Crystal	Space group	System	Theory	Remark	Result	observed
Co2SmC2	I4/mmm, No. 139	-	r2SCAN	-	density 8.48 g/cm³; ΔE vs. competing phases 164 meV/atom; total density of states (TDOS) at EF 0.44 per eV per atom	-
Mg3OsH8	P-3m1	-	HSE06	-	theoretical energy band gap 4.07 eV	-
cubic Li2S	-	-	HSE06	-	ΔEf -1.46 eV per atom	formation enthalpy = -441.4 kJ/mol (298.15 K)
ZnYCsTe3	Cmcm, No. 63	-	HSE06	-	theoretical energy band gap 2.20 eV	-
SnBeF4	C2221, No. 20	-	r2SCAN, for one domain at 0 K	-	absolute value of the piezoelectric charge constant d33 along the c axis 0.0 pC/N	-
Bi3LaO4S2	P21, No. 4	-	r2SCAN	-	net magnetic moment μ 0.00 μB/atom	-
Ga3Hf5H	P63/mcm, No. 193	-	a learned potential, quasi-harmonic to first order, on a structure that the potential relaxed and DFT didn't	-	orientationally averaged coefficient of linear thermal expansion α at 300 K from a machine-learned interatomic potential 13.5 10⁻⁶/K; Grüneisen γ (300 K, ML potential) 2.35; thermal pressure coefficient at 300 K from a machine-learning potential 5.18 MPa/K; MLIP-predicted coefficient of thermal expansion αa at 300 K 9.1 10⁻⁶/K; linear thermal expansivity parallel to b at T = 300 K (machine-learned force field) 9.1 10⁻⁶/K; thermal expansion coefficient along the c axis at 300 K from a machine-learned potential 22.2 10⁻⁶/K	-
In2Ba3N4	Pnna, No. 52	-	r2SCAN	-	theoretical Eg (direct) 1.57 eV	-
Lu2CBi	P63/mmc	-	r2SCAN+rVV10	-	V/N 20.6 Å³ per atom	-
CuLaSb2	P4/nmm, No. 129	-	PBEsol	-	V/N 24.0 Å³ per atom	-
In4Te5	P-3m1, No. 164	-	r2SCAN+rVV10	-	bandwidth of hyperbolic dispersion 0.35 eV; CIELAB chroma C*ab 7; CIELAB lightness 72; CIE a* 0.00; b* -7; lowest plasma energy ħω_p over all polarisations 1.71 eV	-
Rb2Te2	P-62m, No. 189	gap: HSE06, wavelength: 500, thickness: 500	r2SCAN+rVV10 with independent particles and HSE06's gap, where absorption reaches 1 per μm	by direct transitions alone, 1.95 eV above the indirect gap	E(α = 1 μm⁻¹) 3.13 eV	-